Computed values

ferroelectric orthorhombic HfO2, C–vacancy complex (CO–VO), charge +1, spin 1/2, on the O site with 4 Hf at a mean 2.18 Å and the O site with 4 Hf at a mean 2.18 Å, about C1 symmetry, nucleus: O with 3 Hf at 2.02 to 2.21 Å, 2.51 Å from the atom with the most spin by r2SCAN on HSE06 geometries (remark: this charge is never the stable one; the electron may be partly the host's own; in a test radical the isotropic part was over 25% off the all-electron value) => isotropic ¹⁷O hyperfine coupling a -45.0 MHz, axial ¹⁷O hyperfine coupling b (A∥ = a + 2b) -12.5 MHz
oxidative addition reaction RuCl4 + HI → RuHCl4I in the gas phase by transition-state theory with Eckart tunneling on ωB97M-V//ωB97X-D3(BJ) (remark: this method missed its lab check on rates; a ground state's spin is unsure; spin-contaminated; needs a change of spin, so may be far slower; a far lower saddle may exist; may be far slower at low pressure; a path in another spin may be far faster) => log10 of the rate constant in cm³ molecule⁻¹ s⁻¹ (100 °C, triplet path, high-pressure limit) -32.7, log10 of the rate constant in cm³ molecule⁻¹ s⁻¹ (200 °C, triplet path, high-pressure limit) -28.3, log10 of the rate constant in cm³ molecule⁻¹ s⁻¹ (300 °C, triplet path, high-pressure limit) -25.5, log10 of the rate constant in cm³ molecule⁻¹ s⁻¹ (400 °C, triplet path, high-pressure limit) -23.4
clean Mo(110), surface Mo atom (bonded to 10 Mo, and to Si of the adsorbate; 0.1 Å above the adsorbate-free surface's top heavy atom; one of 3 alike) beside intact adsorbed SiH2, 0.89 nm⁻² coverage by r2SCAN on r2SCAN+rVV10 geometries (remark: at best metastable, as a reacted form is lower) => Bader charge of Mo (ground state) 0.09 e, Bader charge of Mo (with the core hole, counting its charge) -0.36 e, range of the initial-state Mo 3d5/2 shifts over the like atoms (highest less lowest) 0.20 eV
S monomer on bare GaN(10-10) by r2SCAN+rVV10 (remark: this method missed its lab check on barriers; the search for paths was incomplete; the program warned about an electronic state; assumes that the spin changes freely along the path) => hopping diffusion barrier in the second easiest direction 1.388 eV
TiN(111) with a complete NH monolayer at the would-be N positions, C atom (bonded to 3 F and C; C-F 1.34 to 1.37 Å, C-C 1.49 Å) of intact adsorbed hexafluoroacetylacetone (enol), 1.08 nm⁻² coverage by r2SCAN ΔSCF on r2SCAN+rVV10 geometries (remark: its lab check passed, but had no case like this; an idealized termination; a bond of the surface opens) => core-level C 1s binding energy (from the Fermi level, calibrated to one measured line) 292.49 eV
h-BN in P63/mmc, O on N's site next to Si on B's site, at the measured lattice, charge +1, spin 1/2, about Cs symmetry, nucleus: O with 2 B at 1.47 Å and 1 Si at 1.75 Å, part of the defect, 1.75 Å from the atom with the most spin by r2SCAN on HSE06 geometries => quadrupole coupling eQVzz/h of ¹⁷O 4.73 MHz, net spin on the atom (in its Voronoi cell) 0.072 electrons
alpha-cristobalite SiO2 (101) surface carrying 4.9 × 10¹⁴ single silanols/cm², band of the bend of NH bonded to N and Ru (the lower in wavenumber of 2 such; one mode per cell) at the reacting site after the step O-Ru(EtCp)* + N2H4 → O-Ru(NHNH2)* + EtCpH (earlier: Ru(EtCp)(dmpd) binds at O-H and loses dmpd as Hdmpd; dmpd = 2,4-dimethylpentadienyl), 1.6 nm² per periodic cell by r2SCAN+rVV10 (remark: such values missed their lab check in r2SCAN+rVV10; the product may have lower forms) => harmonic wavenumber 785 cm-1, harmonic wavenumber with D in place of H 598 cm-1
amorphous multicomponent oxide with In, Ga and Zn cations in a mole ratio of 2:1:3, Zn atom (bonded to 4 O; 2.92 Å from the defect) at an O vacancy with two H 3.6 and 3.9 Å away (charge +2; as one H on metal and a hydroxyl; the missing O was bonded to 1 In and 3 Zn; the metals nearest to the vacant site are Zn at 1.7 Å, Zn at 2.2 Å, Zn at 2.2 Å, In at 2.5 Å and Zn at 3.0 Å) by r2SCAN (remark: such values missed their lab check; a learned potential made the glass) => quadrupole coupling C_Q of ⁶⁷Zn -17.7 MHz, field-gradient asymmetry η 0.38
reaction Al(CH3CH(CH2)CH3)3* → Al(CH3CH(CH2)CH3)2* + CH3CH(CH2)CH3* on Al/Ni-terminated NiAl(110) precovered with 1.2 iPr-dad per nm², 1.64 nm² cell, iPr-dad: 1,4-diisopropyl-1,4-diazabutadiene by harmonic transition-state theory on RPBE//rev-vdW-DF2 (remark: any barrier to entering the layer is left out; may be too fast, as any rise to the separated fragments isn't counted) => log10 of the reaction probability per collision from the gas (300 °C, if the layer doesn't block it) -30.5
polar orthorhombic (Pca21) HfO2 with Sc on 12.5% of the cation sites and compensating vacancies on 3.12% of the O sites, in-plane lattice fixed to the polar phase's (001) plane at 0% biaxial strain, most stable orientation of this phase, one Hf28Sc4O62 special quasirandom structure by r2SCAN+rVV10 (remark: not checked against measurements) => shortest edge of the pseudocubic cell 5.030 Å, middle edge of the pseudocubic cell 5.055 Å, longest edge of the pseudocubic cell 5.204 Å
α-Al2O3 in R-3c, No. 167, Y–O complex (Y_Al–O_i), charge 0, C1 symmetry, atom: the defect's O, with 1 O, 1 Al and 1 Y as neighbours by r2SCAN => single-atom (Einstein) wavenumber (stiffest axis, with all other atoms held) 873 cm-1, single-atom (Einstein) wavenumber (middle axis, with all other atoms held) 644 cm-1, single-atom (Einstein) wavenumber (softest axis, with all other atoms held) 388 cm-1
clean In0.5Ga0.5As(110), recoil ejection of Ga from the surface, one trajectory, Ga atom with 3 Ga-As bonds to the surface, 0.84 Å down from the highest atom, given 11.49 eV at 50° from the outward surface normal, random unshadowed azimuth, cell area 1.46 nm², T = 0 K by r2SCAN molecular dynamics => kinetic energy of the Ga along the normal (at 117.13 fs) 2.19 eV, kinetic energy of the Ga along the normal (at 137.31 fs) 1.63 eV, kinetic energy of the Ga along the normal (at 164.89 fs) 1.09 eV, kinetic energy of the Ga along the normal (at 193.82 fs) 0.87 eV
N in-diffusion at Sc-terminated ScSi(010), axes c < a < b, 1.7 N atoms/nm², from its most stable site up to 2.15 Å deep to that 2.15 to 4.3 Å deep by BEEF-vdW on rescaled rev-vdW-DF2 geometries (remark: not checked against measurements; not the effective barrier, as the route passes a lower minimum that would trap the atom) => energy of the saddle point relative to the starting site (without zero-point energy) 0.45 eV
antipolar orthorhombic (Pbca) HfO2 doped with 6.25 cat.% Sc, charge-compensated by oxygen vacancies on 1.56% of the O sites, in-plane lattice fixed to the polar phase's (111) plane at +3% biaxial strain, most stable orientation of this phase, one Hf30Sc2O63 special quasirandom structure by r2SCAN+rVV10 => mean Bader charge of Sc 2.12 e, mean Bader charge of Hf 2.73 e, mean Bader charge of O -1.37 e
amorphous multicomponent oxide with In, Ga and Zn cations in a mole ratio of 3:2:1, O atom (bonded to 1 In and 2 Ga; 3.09 Å from the defect) at interstitial H (charge +1; as a hydroxyl; nearest metals Ga at 2.4 Å, Zn at 2.7 Å, In at 2.7 Å, Ga at 2.8 Å and In at 3.2 Å) by LAK on r2SCAN geometries (remark: such values missed their lab check; a learned potential made the glass) => quadrupole coupling C_Q of ¹⁷O 5.03 MHz
amorphous Ga-Zn oxide (Ga:Zn = 1:2), O atom (bonded to 1 Ga and 3 Zn; 3.87 Å from the defect) at an O vacancy (charge 0; the missing O was bonded to 1 Ga and 3 Zn; nearest metals Ga at 1.4 Å, Zn at 1.6 Å, Zn at 2.2 Å, Zn at 2.3 Å and Zn at 3.2 Å) by r2SCAN (remark: such values missed their lab check; a learned potential made the glass) => quadrupole coupling C_Q of ¹⁷O 3.07 MHz, field-gradient asymmetry η 0.73
polar orthorhombic (Pca21) HfO2 with La on 6.25% of the cation sites and compensating vacancies on 1.56% of the O sites, in-plane lattice fixed to the polar phase's (001) plane at +2% biaxial strain, most stable orientation of this phase, one Hf30La2O63 special quasirandom structure by r2SCAN+rVV10 => volume per cation site 34.46 Å³, mean in-plane stress (positive if tensile) 5.2 GPa
the reaction HCOOH* → HCO* + OH* on Ir(111) precovered with 1.9 acac per nm², 1.61 nm² cell, acac: acetylacetonate by harmonic transition-state theory on optB88-vdW//rev-vdW-DF2 (remark: the same calculation in rev-vdW-DF2 missed its lab check on clean surfaces' barriers; any barrier to entering the layer is left out) => log10 of the reaction probability per collision from the gas (300 °C, if the layer doesn't block it) -0.6
NiSi2 in Fm-3m, No. 225, Ge at an interstitial site (Ge_i) by RPBE on r2SCAN geometries (remark: not checked against measurements; it pushes an atom of Si off its site) => solution energy (against bulk Ge) 3.92 eV
the reaction Si3H8* → SiH3SiH2* + SiH3* on Si-terminated PtSi(011) (axes b < a < c) precovered with 6.3 Cl per nm², 1.58 nm² cell by r2SCAN+rVV10//rev-vdW-DF2 (remark: the same calculation in rev-vdW-DF2 missed its lab check on clean surfaces' barriers; the clean surface was searched harder than the layer) => energy of the transition state less that on the clean surface, both relative to the gas 1.58 eV
hydrolytic cleavage of the germanium–silicon bond of the SiGe model compound GeH3-SiH3 facilitated by aqueous H3PO4, direct mechanism with no adduct intermediate, 3 additional explicit waters, etchant concentration 1 mol/L by ωB97M-V/SMD//B3LYP-D4 (remark: this method missed its lab check; ωB97M-V's barriers for Ge and SiGe are far above those from measured etch rates) => Gibbs energy barrier at 25 °C (largest rise from the reactants or any minimum reached first) 194.0 kJ/mol, log10 of the Eyring rate per bond in s⁻¹ (25 °C, 1 mol/L of etchant) -21.2, log10 of the second-order Eyring rate constant per bond in L mol⁻¹ s⁻¹ (25 °C, dilute limit) -21.2
beta-Ga2O3 in C2/m, No. 12, As substitutional on Ga (AsGa), 4-fold O-coordinated Ga site, mean distance 1.84 Å, total magnetic moment 0 μB for q = +2 and 1 μB for q = +1 by DD-r2SCAN (remark: one charge is never the lowest (negative U); the host also self-traps holes; such values missed their lab check) => vertical emission energy if radiative (hole capture at charge +1) 2.00 eV
reaction AlH3(N(CH3)3)* → AlH2(N(CH3)3)* + H* on Al/Ir-terminated IrAl(110) precovered with 2.9 PF3 per nm², slab cell with a surface area of 1.02 nm² by harmonic transition-state theory on optB88-vdW//rev-vdW-DF2 (remark: the same calculation in rev-vdW-DF2 missed its lab check on clean surfaces' barriers; may be too fast, as any rise to the separated fragments isn't counted) => log10 of the reaction probability per collision from the gas (300 °C, if the layer doesn't block it) 0.0
Ru at the Σ7 (321)[-111] symmetric tilt grain boundary in fcc Cu, one solute atom per 0.96 nm² by r2SCAN (remark: only its sign was checked against measurements) => Rice-Wang change in the work of separation per solute atom (negative if embrittling) (solute left where the cleavage finds it) 0.51 eV, change in the work of separation per area (solute left where the cleavage finds it) 0.09 J/m²
gaseous CrI3, name: chromium triiodide by r2SCAN-D4//ωB97X-D3(BJ) (remark: not checked against measurements; this method's vertical and adiabatic electronic energies are in an impossible order, so at least one is poor) => adiabatic ionization energy (the cation is rearranged) 9.27 eV
m-ZrO2, Y–vacancy complex (YZr–VO), charge 0, spin 1/2, on the O site with 3 Zr at a mean 2.09 Å, about C1 symmetry, nucleus: Zr with 6 O at 2.05 to 2.27 Å, 3.49 Å from the atom with the most spin by HSE06 (remark: hardly checked against measurements for such a metal; the orbital term is left out, and may be large; the isotropic part lacks core polarization) => axial ⁹¹Zr hyperfine coupling b (A∥ = a + 2b) -11.6 MHz
reaction Ru(cyclo[C(CH(CH2)(CH3))CHCHC(CH3)CHCH])(chd)* → Ru(chd)* + cyclo[C(CH(CH2)(CH3))CHCHC(CH3)CHCH]* on Ru(10-15), chd: 1,3-cyclohexadiene by harmonic transition-state theory on optB88-vdW//rev-vdW-DF2 (remark: the same calculation in rev-vdW-DF2 missed its lab check on barriers; an adsorbate's ring lies on the surface, and has nearly left its metal; the barrier may be too low, as DFT didn't follow the whole path) => log10 of the forward rate constant in s⁻¹ (200 °C) 12.2, log10 of the forward rate constant in s⁻¹ (300 °C) 12.3, log10 of the forward rate constant in s⁻¹ (400 °C) 12.4
gas-phase dissociation Zr(SiMe3)(OMe)3 → Zr(OMe)3 + SiMe3 by r2SCAN-D4//ωB97X-D3(BJ) (remark: not checked against measurements) => bond dissociation energy at 0 K 2.32 eV
CH3Cl on the Al-terminated (10-11) surface of Ni2Al3 by detailed balance with unit sticking on r2SCAN+rVV10//rev-vdW-DF2 (remark: the same calculation in rev-vdW-DF2 missed its lab check on binding energies) => log10 of the desorption rate constant in s⁻¹ (200 °C) 10.0, log10 of the desorption rate constant in s⁻¹ (300 °C) 10.7, log10 of the desorption rate constant in s⁻¹ (400 °C) 11.2
3-layer stack of WSi2N4 in AbBcBbA CaAbAaC AcCbCcA stacking, registry given bottom first, anions in caps by optB86b-vdW (remark: not checked against measurements; this method probably binds layers somewhat too strongly) => interlayer binding energy (per interface) 28.77 meV/Å²
(111) facet of In2O3 in the bixbyite structure, hydroxylated to 3.4 bridging OH per nm², C atom (in C2H6Ga; bonded to 3 H and Ga; C-Ga 1.95 Å) of the adsorbed product of the step O-H* + GaMe3 → O-GaMe2* + CH4, 0.56 nm⁻² coverage by r2SCAN+rVV10 (remark: the product may have lower forms) => bond length C-H 1.09 Å, height above the adsorbate-free surface's top heavy atom 2.1 Å
amorphous In-Ga oxide (In:Ga = 2:1), O atom (neighbours In at 2.05 Å (which has 5 O), In at 2.06 Å (5 O), In at 2.16 Å (6 O); 2.6 Å from the defect) at an O vacancy (charge +2; the missing O was bonded to 4 In; nearest metals In at 2.3 Å, In at 2.4 Å, In at 2.5 Å, In at 2.8 Å and In at 3.0 Å) by HSE06 on r2SCAN geometries (remark: such values missed their lab check; a learned potential made the glass) => quadrupole coupling C_Q of ¹⁷O 4.54 MHz, field-gradient asymmetry η 0.67